crystal  symmetry  case  theory  frontier d-band width W [eV]  dominant hopping parameter t for the frontier d bands [eV]  energy spread of the frontier d-orbital levels [eV]
CuCsCl₃  C2/c  bands: r2scan  DFT (r2SCAN)  0.43  0.049  0.00
CoS₂O₇  C2  -  DFT (PBEsol)  1.16  0.124  0.68
double perovskite WCoBa₂O₆  -  -  DFT (PBEsol)  1.81  0.126  0.90
MgCr2O4  Fd-3m  bands: r2scan  DFT (r2SCAN)  1.88  0.245  0.13